First-principles data

Crystal  Space group  Theory  Remark  Formation energy per atom [eV per atom]  measured
ScGe2SbSe5  P3m1  PET-OMat-S (machine-learned potential)  doubtful: it includes the strain energy of another functional's geometry  -0.6  -
rhombohedral MoS₂  -  rev-vdW-DF2  doubtful: it includes the strain energy of another functional's geometry  -1.0  MoS2 (molybdenite, C7, P63/mmc): formation enthalpy -276.1 kJ/mol (298.15 K)
Tl₂WCl₆  Fm-3m  r2SCAN+SOC  doubtful: it includes the strain energy of another functional's geometry  -1.0  -
Nb₂WCN₂  Amm2  DFT (PBEsol)  doubtful: it includes the strain energy of another functional's geometry  -1.1  -
ordered Sn₀.₅Ge₀.₂₅Si₀.₂₅  Pmm2  PBE+D3  doubtful: it includes the strain energy of another functional's geometry  0.1  -
1T-HfS2  P-3m1  r2SCAN+rVV10  -  -1.9  -
TiV₂MoO₈  P-1  DFT (PBEsol)  -  -2.5  -
FeB2  Pnma  vdW-DF-cx  doubtful: it includes the strain energy of another functional's geometry  -0.4  -
ordered In₀.₈Ga₀.₂Sb  Imm2  DFT (LDA)  -  -0.1  -
CdAsP  I2₁2₁2₁  DFT (PBEsol)  -  0.0  -
CoWP  Pnma  DFT (PBEsol)  doubtful: it includes the strain energy of another functional's geometry  -0.5  -
Zr₂TiSiO₈  I-4m2  MACE-MPA-0 (machine-learned potential)  -  -3.3  -
Ni₆CuIn₅  Pmm2  revPBE  doubtful: it includes the strain energy of another functional's geometry  -0.1  -
ordered In₀.₈Ga₀.₂As₀.₄Sb₀.₆  R3m  DFT (PBEsol)  -  -0.1  -
ordered Si₀.₂₅Ge₀.₇₅O₂  P-4m2  DFT (PBEsol)  doubtful: it includes the strain energy of another functional's geometry  -1.8  -
Al₂InB₃Sb₃As₃  Cm  DFT (r2SCAN)  -  0.2  -